ωB97M-V/SMD//B3LYP-D4 with 12 explicit outer waters gives the formation of dissolved [Pt(SO$_4$)(H$_2$O)$_3$] from [Pt(H$_2$O)$_4$]²⁺ and SO$_4$²⁻ in water with release of H$_2$O (ligand, in any protonation state: sulfate) (remark: this method missed its lab check; the method's mean absolute error on like measurements is 1.8 log units) a common logarithm of the equilibrium binding constant at 25 °C of 3.8 and a standard Gibbs free energy of reaction at 25 °C of -21.5 kJ/mol.
r2SCAN-D4/SMD//B3LYP-D4 with 12 explicit outer waters gives the complexation equilibrium [YCl(H$_2$O)$_7$]²⁺ + Cl⁻ ⇌ [YCl$_2$(H$_2$O)$_6$]⁺ + H$_2$O in water (remark: the same calculation in ωB97M-V/SMD missed its lab check; the method's mean absolute error on like measurements is 1.9 log units; a species may have a lower form) a common logarithm of the equilibrium binding constant at 25 °C of -4.1.
LC-ωPBE-D3(BJ)/SMD//B3LYP-D4 with no outer waters gives the solution-phase equilibrium NO$_3$⁻ + [Ru(H$_2$O)$_6$]²⁺ ⇌ [Ru(NO$_3$)(H$_2$O)$_5$]⁺ + H$_2$O (solvent: water) (ligand, in any protonation state: nitrate) (remark: the same calculation in ωB97M-V/SMD missed its lab check; the method's mean absolute error on like measurements is 8.8 log units) a common logarithm of the equilibrium binding constant at 25 °C of 3.7.
PBE0-D3(BJ)/SMD//B3LYP-D4 with 12 explicit outer waters predicts that the ligand substitution [Ga(H$_2$O)$_6$]³⁺ + C$_3$H$_6$NO$_3$⁻ → [Ga(C$_3$H$_6$NO$_3$)(H$_2$O)$_4$]²⁺ + 2 H$_2$O in water (ligand, in any protonation state: L-serinate) (remark: the same calculation in ωB97M-V/SMD missed its lab check; the method's mean absolute error on like measurements is 2.2 log units) has a common logarithm of the equilibrium binding constant at 25 °C of 11.4.
ωB97M-V/SMD//B3LYP-D4 with 12 explicit outer waters gives the aqueous reaction of [Cu(H$_2$O)$_4$]⁺ with C$_2$H$_3$N$_3$ to form [Cu(C$_2$H$_3$N$_3$)(H$_2$O)$_2$]⁺ and 2 H$_2$O (ligand, in any protonation state: 1,2,4-triazole) (remark: this method missed its lab check; the method's mean absolute error on like measurements is 1.8 log units; a structure keeps a stray imaginary mode) a common logarithm of the equilibrium binding constant at 25 °C of 3.8 and a standard Gibbs free energy of reaction at 25 °C of -21.6 kJ/mol.
r2SCAN-D4/SMD//B3LYP-D4 with 12 explicit outer waters predicts that the formation of [Co(CH$_2$N$_5$)(H$_2$O)$_5$]²⁺ from [Co(H$_2$O)$_6$]³⁺ and CH$_2$N$_5$⁻ in aqueous solution with release of H$_2$O (ligand, in any protonation state: 5-aminotetrazolate) (remark: the same calculation in ωB97M-V/SMD missed its lab check; the method's mean absolute error on like measurements is 1.9 log units; a ligand is largely a radical, so the oxidation state is only formal) has a common logarithm of the equilibrium binding constant at 25 °C of 1.3.
ωB97M-V/SMD//B3LYP-D4 with no outer waters gives the aqueous-phase reaction [Hg(H$_2$O)$_6$]²⁺ + C$_2$H$_8$N$_2$ → [Hg(C$_2$H$_8$N$_2$)(H$_2$O)$_3$]²⁺ + 3 H$_2$O (ligand, in any protonation state: ethylenediamine) (remark: this method missed its lab check; the method's mean absolute error on like measurements is 8.1 log units) a common logarithm of the equilibrium binding constant at 25 °C of 17.2 and a standard Gibbs free energy of reaction at 25 °C of -97.9 kJ/mol.
r2SCAN-D4/SMD//B3LYP-D4 with 12 explicit outer waters gives the formation of dissolved [Ni(H$_2$P$_2$O$_7$)(H$_2$O)$_5$] from [Ni(H$_2$O)$_6$]²⁺ and H$_2$P$_2$O$_7$²⁻ in water with release of H$_2$O (ligand, in any protonation state: pyrophosphate) (remark: the same calculation in ωB97M-V/SMD missed its lab check; the method's mean absolute error on like measurements is 1.9 log units) a common logarithm of the equilibrium binding constant at 25 °C of 6.0.
PBE0-D3(BJ)/SMD//B3LYP-D4 with no outer waters predicts that ligand substitution in aqueous medium according to [Cu(H$_2$O)$_4$]⁺ + C$_6$H$_4$NO$_2$⁻ → [Cu(C$_6$H$_4$NO$_2$)(H$_2$O)] + 3 H$_2$O (ligand, in any protonation state: picolinate) (remark: the same calculation in ωB97M-V/SMD missed its lab check; the method's mean absolute error on like measurements is 8.8 log units; a structure keeps a stray imaginary mode) has a common logarithm of the equilibrium binding constant at 25 °C of 12.6.
DLPNO-CCSD(T)/CBS//B3LYP-D4 plus ωB97M-V/SMD solvation with no outer waters gives the formation of [In(CH$_4$N$_2$S)(H$_2$O)$_5$]³⁺ from [In(H$_2$O)$_6$]³⁺ and CH$_4$N$_2$S in water with loss of H$_2$O (ligand, in any protonation state: thiourea) (remark: the same calculation in ωB97M-V/SMD missed its lab check; the method's mean absolute error on like measurements is 9.5 log units) a common logarithm of the equilibrium binding constant at 25 °C of 1.9.
PBE0-D3(BJ)/SMD//B3LYP-D4 with no outer waters predicts that the aqueous equilibrium [TiCl2(H2O)4]²⁺ + Cl⁻ ⇌ [TiCl3(H2O)3]⁺ + H2O (remark: the same calculation in ωB97M-V/SMD missed its lab check; the method's mean absolute error on like measurements is 8.8 log units) has a common logarithm of the equilibrium binding constant at 25 °C of 16.6.
ωB97M-V/C-PCM//B3LYP-D4 with no outer waters gives the aqueous equilibrium [Cu(H2O)4]⁺ + CH3O3S⁻ ⇌ [Cu(CH3O3S)(H2O)3] + H2O (ligand, in any protonation state: methanesulfonate) (remark: the same calculation in ωB97M-V/SMD missed its lab check) a common logarithm of the equilibrium binding constant at 25 °C of 1.9.
r2SCAN-D4/SMD//B3LYP-D4 with no outer waters predicts that the aqueous equilibrium [Ru(H2O)6]²⁺ + C2H3O2⁻ ⇌ [Ru(C2H3O2)(H2O)5]⁺ + H2O (ligand, in any protonation state: acetate) (remark: the same calculation in ωB97M-V/SMD missed its lab check; the method's mean absolute error on like measurements is 8.8 log units) has a common logarithm of the equilibrium binding constant at 25 °C of 10.1.
ωB97M-V/SMD//B3LYP-D4 with no outer waters predicts that the aqueous equilibrium [Co(C3H2O4)(H2O)4] + C3H2O4²⁻ ⇌ [Co(C3H2O4)2(H2O)2]²⁻ + 2 H2O (ligand, in any protonation state: malonate) (remark: this method missed its lab check; the method's mean absolute error on like measurements is 8.1 log units) has a common logarithm of the equilibrium binding constant at 25 °C of 10.3 and a standard Gibbs free energy of reaction at 25 °C of -58.9 kJ/mol.
PBE0-D3(BJ)/SMD//B3LYP-D4 with no outer waters predicts that aqueous complex formation ([Cd(H$_2$O)$_7$]^2+ + SO$_4$^2- = [Cd(SO$_4$)(H$_2$O)$_5$] + 2 H$_2$O) (ligand, in any protonation state: sulfate) (remark: the same calculation in ωB97M-V/SMD missed its lab check; the method's mean absolute error on like measurements is 8.8 log units) has a common logarithm of the equilibrium binding constant at 25 °C of 12.1.
LC-ωPBE-D3(BJ)/SMD//B3LYP-D4 with no outer waters gives [Al(H$_2$O)$_6$]^3+ + C$_4$H$_4$O$_6$^2- = [Al(C$_4$H$_4$O$_6$)(H$_2$O)$_4$]^+ + 2 H$_2$O (aqueous) (ligand, in any protonation state: L-tartrate) (remark: the same calculation in ωB97M-V/SMD missed its lab check; the method's mean absolute error on like measurements is 8.8 log units) a common logarithm of the equilibrium binding constant at 25 °C of 20.3.
ωB97M-V/SMD//B3LYP-D4 with 12 explicit outer waters predicts that the binding of the C$_2$H$_4$NO$_2$⁻ anion to [Ni(H$_2$O)$_6$]²⁺ yielding [Ni(C$_2$H$_4$NO$_2$)(H$_2$O)$_4$]⁺ + 2 H$_2$O in water (ligand, in any protonation state: acetohydroxamate) (remark: this method missed its lab check; the method's mean absolute error on like measurements is 1.8 log units) has a common logarithm of the equilibrium binding constant at 25 °C of 9.2 and a standard Gibbs free energy of reaction at 25 °C of -52.5 kJ/mol.
LC-ωPBE-D3(BJ)/SMD//B3LYP-D4 with no outer waters predicts that the binding of the C$_3$H$_6$NO$_2$⁻ anion to [Zn(H$_2$O)$_6$]²⁺ yielding [Zn(C$_3$H$_6$NO$_2$)(H$_2$O)$_4$]⁺ + 2 H$_2$O in water (ligand, in any protonation state: L-alaninate) (remark: the same calculation in ωB97M-V/SMD missed its lab check; the method's mean absolute error on like measurements is 8.8 log units) has a common logarithm of the equilibrium binding constant at 25 °C of 14.4.
PBE0-D3(BJ)/SMD//B3LYP-D4 with no outer waters gives [Cu(H$_2$O)$_6$]²⁺ + CH$_4$N$_2$S ⇌ [Cu(CH$_4$N$_2$S)(H$_2$O)$_5$]²⁺ + H$_2$O in water (ligand, in any protonation state: thiourea) (remark: the same calculation in ωB97M-V/SMD missed its lab check; the method's mean absolute error on like measurements is 8.8 log units; a structure keeps a stray imaginary mode) a common logarithm of the equilibrium binding constant at 25 °C of 4.3.
PBE0-D3(BJ)/SMD//B3LYP-D4 with no outer waters predicts that the solution-phase equilibrium C$_6$H$_4$N$_3$⁻ + [Zn(H$_2$O)$_6$]²⁺ ⇌ [Zn(C$_6$H$_4$N$_3$)(H$_2$O)$_5$]⁺ + H$_2$O (solvent: water) (ligand, in any protonation state: benzotriazole) (remark: the same calculation in ωB97M-V/SMD missed its lab check; the method's mean absolute error on like measurements is 8.8 log units) has a common logarithm of the equilibrium binding constant at 25 °C of 7.7.
ωB97M-V/C-PCM//B3LYP-D4 with no outer waters predicts that the aqueous ligand substitution [CrCl$_5$(H$_2$O)]²⁻ + Cl⁻ → [CrCl$_6$]³⁻ + H$_2$O (remark: the same calculation in ωB97M-V/SMD missed its lab check) has a common logarithm of the equilibrium binding constant at 25 °C of -2.8.
PBE0-D3(BJ)/SMD//B3LYP-D4 with no outer waters predicts that the aqueous ligand substitution [ScF$_5$(H$_2$O)]²⁻ + F⁻ → [ScF$_6$]³⁻ + H$_2$O (remark: the same calculation in ωB97M-V/SMD missed its lab check; the method's mean absolute error on like measurements is 8.8 log units) has a common logarithm of the equilibrium binding constant at 25 °C of 7.1.
ωB97M-V/SMD//B3LYP-D4 with 12 explicit outer waters plus a DLPNO-CCSD(T) correction found without them gives the aqueous equilibrium [Zn(H2O)6]²⁺ + C2H4N4 ⇌ [Zn(C2H4N4)(H2O)5]²⁺ + H2O (ligand, in any protonation state: 3-amino-1,2,4-triazole) (remark: the same calculation in ωB97M-V/SMD missed its lab check; the method's mean absolute error on like measurements is 2.3 log units) a common logarithm of the equilibrium binding constant at 25 °C of 4.1.
PBE0-D3(BJ)/SMD//B3LYP-D4 with no outer waters predicts that the aqueous equilibrium [Zn(H2O)6]²⁺ + C2H6O7P2²⁻ ⇌ [Zn(C2H6O7P2)(H2O)4] + 2 H2O (ligand, in any protonation state: 1-hydroxyethane-1,1-diphosphonate) (remark: the same calculation in ωB97M-V/SMD missed its lab check; the method's mean absolute error on like measurements is 8.8 log units) has a common logarithm of the equilibrium binding constant at 25 °C of 12.9.
ωB97M-V/SMD//B3LYP-D4 with 12 explicit outer waters plus a DLPNO-CCSD(T) correction found without them predicts that the aqueous equilibrium [Ru(H2O)6]²⁺ + C5H7O2⁻ ⇌ [Ru(C5H7O2)(H2O)4]⁺ + 2 H2O (ligand, in any protonation state: acetylacetonate) (remark: the same calculation in ωB97M-V/SMD missed its lab check; the method's mean absolute error on like measurements is 2.3 log units; a structure keeps a stray imaginary mode) has a common logarithm of the equilibrium binding constant at 25 °C of 13.8.
PBE0-D3(BJ)/SMD//B3LYP-D4 with no outer waters predicts that the substitution equilibrium [Ga(H$_2$O)$_6$]³⁺ + Cl⁻ ⇄ [GaCl(H$_2$O)$_5$]²⁺ + H$_2$O in aqueous medium (remark: the same calculation in ωB97M-V/SMD missed its lab check; the method's mean absolute error on like measurements is 8.8 log units) has a common logarithm of the equilibrium binding constant at 25 °C of 12.4.
PBE0-D3(BJ)/SMD//B3LYP-D4 with 12 explicit outer waters gives the formation of [Ru(C$_4$H$_4$NO$_2$)(H$_2$O)$_5$]²⁺ from [Ru(H$_2$O)$_6$]³⁺ and C$_4$H$_4$NO$_2$⁻ in aqueous solution with release of H$_2$O (ligand, in any protonation state: succinimidate) (remark: the same calculation in ωB97M-V/SMD missed its lab check; the method's mean absolute error on like measurements is 2.2 log units; a structure keeps a stray imaginary mode) a common logarithm of the equilibrium binding constant at 25 °C of 15.7.
PBE0-D3(BJ)/SMD//B3LYP-D4 with no outer waters predicts that the aqueous equilibrium [Fe(H2O)6]³⁺ + C6H5O3⁻ ⇌ [Fe(C6H5O3)(H2O)4]²⁺ + 2 H2O (ligand, in any protonation state: maltolate) (remark: the same calculation in ωB97M-V/SMD missed its lab check; the method's mean absolute error on like measurements is 8.8 log units) has a common logarithm of the equilibrium binding constant at 25 °C of 30.5.
ωB97M-V/SMD//B3LYP-D4 with 12 explicit outer waters gives [Pt(NH$_3$)(H$_2$O)$_3$]²⁺ + NH$_3$ ⇌ [Pt(NH$_3$)$_2$(H$_2$O)$_2$]²⁺ + H$_2$O in water (remark: this method missed its lab check; the method's mean absolute error on like measurements is 1.8 log units) a common logarithm of the equilibrium binding constant at 25 °C of 12.2 and a standard Gibbs free energy of reaction at 25 °C of -69.6 kJ/mol.
r2SCAN-D4/SMD//B3LYP-D4 with no outer waters gives the solution-phase equilibrium H$_3$SiO$_4$⁻ + [Cu(H$_2$O)$_6$]²⁺ ⇌ [Cu(H$_3$SiO$_4$)(H$_2$O)$_5$]⁺ + H$_2$O (solvent: water) (ligand, in any protonation state: silicate) (remark: the same calculation in ωB97M-V/SMD missed its lab check; the method's mean absolute error on like measurements is 8.8 log units) a common logarithm of the equilibrium binding constant at 25 °C of 13.7.
ωB97M-V/SMD//B3LYP-D4 with 12 explicit outer waters plus a DLPNO-CCSD(T) correction found without them predicts that the ligand substitution [Bi(H$_2$O)$_8$]³⁺ + C$_3$H$_3$N$_2$⁻ → [Bi(C$_3$H$_4$N$_2$)(OH)(H$_2$O)$_4$]²⁺ + 3 H$_2$O in water (ligand, in any protonation state: pyrazole) (remark: the same calculation in ωB97M-V/SMD missed its lab check; the method's mean absolute error on like measurements is 2.3 log units) has a common logarithm of the equilibrium binding constant at 25 °C of 15.8.
PBE0-D3(BJ)/SMD//B3LYP-D4 with no outer waters predicts that the solution-phase equilibrium CHN$_4$⁻ + [Ni(H$_2$O)$_6$]²⁺ ⇌ [Ni(CHN$_4$)(H$_2$O)$_5$]⁺ + H$_2$O (solvent: water) (ligand, in any protonation state: tetrazolate) (remark: the same calculation in ωB97M-V/SMD missed its lab check; the method's mean absolute error on like measurements is 8.8 log units) has a common logarithm of the equilibrium binding constant at 25 °C of 8.1.